Computed values

Task: estimate the RPBE//rev-vdW-DF2 result for MoNBr3* → MoBr3* + N* on the Mo/N-terminated β-Mo2N(001) surface (remark: the barrier may be far too high, as the path may not begin at the reactant's lowest pose; a reactant or product has no intact minimum).
Answer: activation barrier relative to the adsorbed reactant 1.81 eV

Q: What does optB88-vdW//rev-vdW-DF2 give for the reaction CCCCC* → CCC* + C2* on Si-terminated tetragonal MoSi2(112) (remark: the same calculation in rev-vdW-DF2 missed its lab check; the surface itself rearranges)?
A: The activation barrier relative to the adsorbed reactant is 1.98 eV.

Q: What does rev-vdW-DF2 give for the H-transfer step from adsorbed CH3CHCHCH2 to the Ru(10-15) surface, CH3CHCHCH2* → CH2CHCHCH2* + H* (remark: this method missed its lab check)?
A: The activation barrier relative to the adsorbed reactant is 0.06 eV.

Task: estimate the r2SCAN+rVV10//rev-vdW-DF2 result for the H-transfer step from adsorbed CH3C(CH2)O to the Cu(111) surface, CH3C(CH2)O* → CH3C(CH)O* + H* (remark: the same calculation in rev-vdW-DF2 missed its lab check).
Answer: activation barrier relative to the adsorbed reactant 1.07 eV

Task: estimate the r2SCAN+rVV10//rev-vdW-DF2 result for the reaction CH3NCH* → CH3N* + CH* on Mo(110) (remark: the same calculation in rev-vdW-DF2 missed its lab check).
Answer: activation barrier relative to the adsorbed reactant 0.85 eV

Q: What does r2SCAN+rVV10//rev-vdW-DF2 give for the surface reaction SiClN(C(CH3)(NCH3))(CH3)(ads) → Me-amd(ads) + SiCl(ads) on CoSi(100) (Co/Si termination) (Me-amd: N,N'-dimethylacetamidinate) (remark: the same calculation in rev-vdW-DF2 missed its lab check; the slab's lower magnetic state isn't used)?
A: The activation barrier relative to the adsorbed reactant is 0.04 eV.

Task: estimate the RPBE//rev-vdW-DF2 result for the reaction Ti(N(CH3)2)4* → Ti(N(CH3)2)3* + N(CH3)2* on Si-terminated C54-TiSi2(111) precovered with 17.6 Ti per nm² (cell cross-section 1.82 nm^2) (remark: the program warned about an electronic state; the barrier may be too high, as the path starts above the reactants' lowest state).
Answer: activation barrier relative to the adsorbed reactant 0.72 eV

Q: What does optB88-vdW//rev-vdW-DF2 give for the CHCHCHCHC* fragmentation step giving CHCHCHC* + CH* on a RhAl(110) slab with an Al/Rh mixed termination (remark: the same calculation in rev-vdW-DF2 missed its lab check)?
A: The activation barrier relative to the adsorbed reactant is 1.54 eV.

Q: What does optB88-vdW//rev-vdW-DF2 give for the reaction Al(CH3CH(CH2)CH3)2(dmap)* → Al(CH3CH(CH2)CH3)2* + dmap* on Al/Ni-terminated NiAl(110) (dmap: 1-dimethylamino-2-propoxide) (remark: the same calculation in rev-vdW-DF2 missed its lab check; only an estimate, as no saddle converged)?
A: The activation barrier relative to the adsorbed reactant is 0.85 eV and the transition-state energy relative to the gas-phase reactant is -1.18 eV.

Task: estimate the r2SCAN+rVV10//rev-vdW-DF2 result for conversion of the ring species cyclo[CCCH2CH2CCCH2CH]* to cyclo[CCCH2CHCCCHCH2]* with release of H* onto Ir(211) (remark: the same calculation in rev-vdW-DF2 missed its lab check).
Answer: activation barrier relative to the adsorbed reactant 0.77 eV

Q: What does RPBE//rev-vdW-DF2 give for the reaction CO2* → CO* + O* on W(110)?
A: The activation barrier relative to the adsorbed reactant is 0.16 eV and the transition-state energy relative to the gas-phase reactant is -0.55 eV.

Task: estimate the RPBE//rev-vdW-DF2 result for the reaction SiHN(C(CH3)(NCH(CH3)2))(CH(CH3)2)* → SiN(C(CH3)(NCH(CH3)2))(CH(CH3)2)* + H* on Ni-terminated δ-Ni2Si(100) (axes b < a < c) (remark: the surface itself rearranges; the top lies below the separated reactants or products).
Answer: activation barrier relative to the adsorbed reactant -0.13 eV

Task: estimate the r2SCAN+rVV10//rev-vdW-DF2 result for the reaction AlH(Me-amd)* → Al(Me-amd)* + H* on Rh(111) (Me-amd: N,N'-dimethylacetamidinate) (remark: the same calculation in rev-vdW-DF2 missed its lab check; the slab's lower magnetic state isn't used).
Answer: activation barrier relative to the adsorbed reactant 0.07 eV

Q: What does r2SCAN+rVV10//rev-vdW-DF2 give for the surface reaction Ta(NH)Cl(a) → Ta(NH)(a) + Cl(a) on the N termination of ε-TaN(10-11) (remark: the same calculation in rev-vdW-DF2 missed its lab check)?
A: The activation barrier relative to the adsorbed reactant is 0.67 eV.

Task: estimate the RPBE//rev-vdW-DF2 result for the reaction CCHCHC* → CHCHC* + C* on Al-terminated θ-CuAl2(001).
Answer: activation barrier relative to the adsorbed reactant 1.18 eV

Q: What does RPBE//rev-vdW-DF2 give for the reaction CH3* → CH2* + H* on Si-terminated tetragonal WSi2(112) (remark: the surface itself rearranges)?
A: The activation barrier relative to the adsorbed reactant is 1.78 eV.

Task: estimate the RPBE//rev-vdW-DF2 result for the reaction SiBr4* → SiBr3* + Br* on Si-terminated ZrSi2(021) (axes c < a < b) (remark: the reactant is unbound in this method, so this means little).
Answer: activation barrier relative to the adsorbed reactant 0.28 eV

Q: What does optB88-vdW//rev-vdW-DF2 give for the reaction RuF* → Ru* + F* on Al-terminated RuAl(100) (remark: the same calculation in rev-vdW-DF2 missed its lab check; an earlier saddle may be higher; the top lies below the separated reactants or products)?
A: The activation barrier relative to the adsorbed reactant is -0.06 eV.

Q: What does optB88-vdW//rev-vdW-DF2 give for the reaction CHNH* → HCN* + H* on Si-terminated TaSi2(10-12) (remark: the same calculation in rev-vdW-DF2 missed its lab check; the surface itself rearranges)?
A: The activation barrier relative to the adsorbed reactant is 1.06 eV.

Task: estimate the rev-vdW-DF2 result for the Rh(PF3)2* → Rh(PF3)* + PF3* reaction on silicon-terminated MnP-type RhSi(011) (axes b < a < c) (remark: this method missed its lab check).
Answer: activation barrier relative to the adsorbed reactant 1.40 eV

Task: estimate the RPBE//rev-vdW-DF2 result for the reaction Ti(N(CH3)2)Cl* → TiCl* + N(CH3)2* on Al-terminated γ-TiAl(110) (remark: may include the slab's own magnetism).
Answer: activation barrier relative to the adsorbed reactant 1.17 eV

Q: What does RPBE//rev-vdW-DF2 give for the SiH2CH3* fragmentation step giving CH3* + SiH2* on a CoSi2(110) slab with an Co/Si mixed termination?
A: The activation barrier relative to the adsorbed reactant is 1.34 eV.

Task: estimate the rev-vdW-DF2 result for the reaction CH3CCC(CH3)O* → CH3C(O)CCCH2* + H* on Ru/Si-terminated CsCl-type RuSi(110) (remark: this method missed its lab check).
Answer: activation barrier relative to the adsorbed reactant 0.73 eV and transition-state energy relative to the gas-phase reactant -1.86 eV

Q: What does r2SCAN+rVV10//rev-vdW-DF2 give for the bond-breaking step that turns adsorbed AlHF into adsorbed AlF plus hydrogen adatom on Al/Ir-terminated IrAl(110) (remark: the same calculation in rev-vdW-DF2 missed its lab check; a bond is so stretched that an adsorbate may be little more than its pieces)?
A: The activation barrier relative to the adsorbed reactant is 0.15 eV.